First-principles data

DFT (PBEsol) gives In2BiSb in P4mm a theoretical density of 8.191 g/cm³, an average nearest-neighbor distance ⟨dNN⟩ of 3.045 Å, an average bond length from Bi to its 4 closest atoms of 3.087 Å and an average bond length from Sb to its 4 closest atoms of 3.031 Å. DFT (r2SCAN) gives ordered Ca3Sn0.75Si0.25O in Im-3m a theoretical density of 3.493 g/cm³, an average nearest-neighbor distance ⟨dNN⟩ of 2.596 Å, a lattice parameter a of 9.595 Å, an average bond length from Sn to its 12 closest atoms of 3.401 Å and an average bond length from Si to its 12 closest atoms of 3.367 Å. DFT (r2SCAN) gives Cr2Pd3Pt5 in Pm (remark: not the ground state) a theoretical density of 15.56 g/cm³, an average nearest-neighbor distance ⟨dNN⟩ of 2.742 Å, a lattice parameter a of 6.170 Å, a b-axis length of 3.921 Å, a c lattice constant of 6.170 Å and an angle between the a and c axes of the conventional cell of 90.18 °. DFT (r2SCAN) gives TaV3Mn2Os2 in I4mm a theoretical density of 12.87 g/cm³, an average nearest-neighbor distance ⟨dNN⟩ of 2.537 Å, a lattice parameter a of 4.206 Å, a c lattice constant of 12.02 Å, an average bond length from Ta to its 14 closest atoms of 2.777 Å and an average bond length from V to its 14 closest atoms of 2.750 Å. DFT (r2SCAN) gives ScNiPt4 in Cmmm a theoretical density of 14.90 g/cm³, an average nearest-neighbor distance ⟨dNN⟩ of 2.588 Å, a lattice parameter a of 5.282 Å, a b-axis length of 8.456 Å, a c lattice constant of 4.411 Å and an average bond length from Ni to its 6 closest atoms of 2.529 Å. DFT (r2SCAN) gives MgTa2Se3S in Pmn21 a theoretical density of 7.805 g/cm³, an average nearest-neighbor distance ⟨dNN⟩ of 2.535 Å, a lattice parameter a of 3.479 Å, a b-axis length of 5.953 Å, a c lattice constant of 13.46 Å and an average bond length from S to its 4 closest atoms of 2.490 Å. hybrid DFT (HSE06) predicts that Mg6Te5Se in C2/m has a theoretical density of 4.754 g/cm³, an average nearest-neighbor distance ⟨dNN⟩ of 2.857 Å, a lattice parameter a of 7.176 Å, a b-axis length of 12.43 Å, a c lattice constant of 7.168 Å and an angle between the a and c axes of the conventional cell of 109.5 °. DFT (r2SCAN) predicts that Sr4Ni4SbAs3N2 in P1 has a theoretical density of 5.806 g/cm³, an average nearest-neighbor distance ⟨dNN⟩ of 2.214 Å, a lattice parameter a of 6.239 Å, a b-axis length of 6.359 Å, a c lattice constant of 8.033 Å and an average bond length from As to its 3 closest atoms of 2.373 Å. DFT (r2SCAN) gives Ni2PtAgCu4 in Pmm2 a theoretical density of 11.27 g/cm³, an average nearest-neighbor distance ⟨dNN⟩ of 2.511 Å, a lattice parameter a of 2.648 Å, a b-axis length of 7.101 Å, a c lattice constant of 5.284 Å and an average bond length from Ni to its 12 closest atoms of 2.596 Å. DFT (r2SCAN) gives MgSc5CuNi5 in Cm a theoretical density of 5.399 g/cm³, an average nearest-neighbor distance ⟨dNN⟩ of 2.683 Å, a lattice parameter a of 14.69 Å, a b-axis length of 4.453 Å, a c lattice constant of 6.294 Å and an angle between the a and c axes of the conventional cell of 115.1 °. DFT (r2SCAN) predicts that AgLiCdSiSe2S2 in P1 has a theoretical density of 4.320 g/cm³, an average nearest-neighbor distance ⟨dNN⟩ of 2.311 Å, a lattice parameter a of 5.645 Å, a b-axis length of 5.652 Å, a c lattice constant of 6.965 Å and an average bond length from S to its 4 closest atoms of 2.415 Å. DFT (r2SCAN) predicts that ordered Cs0.5Rb0.5F2 in Cmmm has a theoretical density of 4.078 g/cm³, an average nearest-neighbor distance ⟨dNN⟩ of 2.216 Å, an average bond length from Cs to its 2 closest atoms of 2.629 Å and an average bond length from Rb to its 2 closest atoms of 2.642 Å. DFT (PBEsol) gives DyAgCu3Au in Cm a theoretical density of 11.62 g/cm³, an average nearest-neighbor distance ⟨dNN⟩ of 2.671 Å, an average bond length from Cu to its 6 closest atoms of 2.546 Å and an average bond length from Au to its 6 closest atoms of 2.569 Å. DFT (PBEsol) gives ordered Mg0.5Zn0.5Te in Pmn21 a theoretical density of 4.681 g/cm³, an average nearest-neighbor distance ⟨dNN⟩ of 2.666 Å, a lattice parameter a of 4.407 Å, a b-axis length of 8.894 Å, a c lattice constant of 6.244 Å and an average bond length from Zn to its 4 closest atoms of 2.644 Å. hybrid DFT (HSE06) gives GaB4AsP3Sb in P1 a theoretical density of 4.585 g/cm³, an average nearest-neighbor distance ⟨dNN⟩ of 2.050 Å, a lattice parameter a of 4.912 Å, a b-axis length of 5.961 Å, a c lattice constant of 5.973 Å and an average bond length from P to its 3 closest atoms of 1.983 Å. DFT (r2SCAN) predicts that Sc4SiGe3 in Cm has a theoretical density of 4.689 g/cm³, an average nearest-neighbor distance ⟨dNN⟩ of 2.654 Å, a lattice parameter a of 8.034 Å, a b-axis length of 7.479 Å, a c lattice constant of 5.406 Å and an angle between the a and c axes of the conventional cell of 111.8 °. DFT (PBEsol) predicts that ordered MgSi0.5Ge0.5O3 in Cm has a theoretical density of 3.795 g/cm³, an average nearest-neighbor distance ⟨dNN⟩ of 1.777 Å, a lattice parameter a of 12.91 Å, a b-axis length of 2.898 Å, a c lattice constant of 5.868 Å and an angle between the a and c axes of the conventional cell of 102.1 °. DFT (r2SCAN) gives In4GaAs3N2 in C2/m a theoretical density of 6.997 g/cm³, an average nearest-neighbor distance ⟨dNN⟩ of 2.346 Å, a lattice parameter a of 11.36 Å, a b-axis length of 5.312 Å, a c lattice constant of 8.261 Å and an angle between the a and c axes of the conventional cell of 131.9 °. r2SCAN+D3(BJ) gives Mo2WVSe5Te3 in Pm a theoretical density of 7.458 g/cm³, an average nearest-neighbor distance ⟨dNN⟩ of 2.554 Å, a lattice parameter a of 5.873 Å, a b-axis length of 3.391 Å, a c lattice constant of 13.46 Å and an angle between the a and c axes of the conventional cell of 90.35 °. DFT (r2SCAN) predicts that Y3NiPtAg3 in P-62c has a theoretical density of 8.291 g/cm³, an average nearest-neighbor distance ⟨dNN⟩ of 2.855 Å, a lattice parameter a of 7.314 Å, a c lattice constant of 7.299 Å, an average bond length from Pt to its 9 closest atoms of 2.893 Å and an average bond length from Ni to its 9 closest atoms of 2.858 Å. rVV10 predicts that As4S3O in P1 has a theoretical density of 3.760 g/cm³, an average nearest-neighbor distance ⟨dNN⟩ of 2.160 Å, a lattice parameter a of 5.472 Å, a b-axis length of 5.499 Å, a c lattice constant of 6.627 Å and an average bond length from S to its 2 closest atoms of 2.336 Å. DFT (r2SCAN) gives CsKTaBr4I2 in I-4m2 a theoretical density of 4.609 g/cm³, an average nearest-neighbor distance ⟨dNN⟩ of 2.905 Å, a lattice parameter a of 7.732 Å, a c lattice constant of 11.16 Å, an average bond length from Cs to its 12 closest atoms of 3.896 Å and an average bond length from K to its 12 closest atoms of 3.896 Å. DFT (PBEsol) gives ordered Cd0.6Zn0.4Se0.2Te0.1S0.7 in Pm a theoretical density of 5.012 g/cm³, an average nearest-neighbor distance ⟨dNN⟩ of 2.440 Å, a lattice parameter a of 7.008 Å, a b-axis length of 4.061 Å, a c lattice constant of 16.98 Å and an angle between the a and c axes of the conventional cell of 97.74 °. DFT (r2SCAN) gives ordered Zr2.5Ti1.5AuAg in Imm2 a theoretical density of 8.492 g/cm³, an average nearest-neighbor distance ⟨dNN⟩ of 2.930 Å, a lattice parameter a of 4.478 Å, a b-axis length of 4.478 Å, a c lattice constant of 23.59 Å and an average bond length from Zr to its 12 closest atoms of 3.056 Å.